First-principles data

formula	case	functional	remark	result
SiH2(OH)⁺ formation from gas-phase SiH3(OH) (e⁻ + SiH3(OH) → SiH2(OH)⁺ + H + 2e⁻)	-	PBE0-D3(BJ)//ωB97X-D3(BJ)	not checked against measurements	thermochemical threshold at 0 K 11.13 eV
gas-phase dissociation SnCl4(PMe3)⁺ (in loosely held pieces) → SnCl3(PMe3)⁺ + Cl	-	ωB97M-V//ωB97X-D3(BJ)	not checked against measurements	dissociation energy at 0 K 1.37 eV
the gas-phase dissociative electron attachment e⁻ + GaH(OMe) → GaH + OCH3⁻	-	ωB97M-V//ωB97X-D3(BJ)	not checked against measurements	thermochemical threshold at 0 K 0.75 eV
Sr-doped tetragonal (P42/nmc) HfO2 with Sr on 3.12% of cation sites and compensating vacancies on 1.56% of O sites	clamped to the polar phase's (111) plane at -3% biaxial strain, in its own lowest orientation, one quasi-random Hf31SrO63 cell	r²SCAN+rVV10	this method missed its lab check; the tetragonal cell is distorted, and is tetragonal only on average	ΔE relative to the polar Pca2_1 film 3.0 meV per formula unit